Formula & System & Functional & Remark & Result \\
\hline
an isolated pair of neutral Be and Mo atoms & lowest electronic state found, relative to the separate atoms & scalar-relativistic MP2 & not checked against measurements & interaction energy at a separation of 1.4 Å 6.409 eV; interaction energy at a separation of 1.5 Å 4.524 eV; interaction energy at a separation of 1.6 Å 3.147 eV; interaction energy at a separation of 1.8 Å 1.331 eV; interaction energy at a separation of 2 Å 0.014 eV; interaction energy at a separation of 2.2 Å -0.506 eV \\
elementary step *HF → *F + *H on the Si-terminated (10-12) surface of TaSi2 & - & rev-vdW-DF2 & not checked against measurements & reaction energy at infinite separation of the adsorbed species -1.34 eV \\